Computed values

crystal, theory, remark, lg(k_fwd/s⁻¹) at 200 °C, lg(k_fwd/s⁻¹) at 300 °C, lg(k_fwd/s⁻¹) at 400 °C, "log10(k_rev/s⁻¹) at 300 °C, per site at unit coverages"
the reaction CH3CH2CH* → CH3CH2C* + H* on N-terminated ε-TaN(10-11), harmonic transition-state theory on r²SCAN+rVV10//rev-vdW-DF2, the same calculation in rev-vdW-DF2 missed its lab check on barriers, 9.6, 10.1, 10.5, 2.9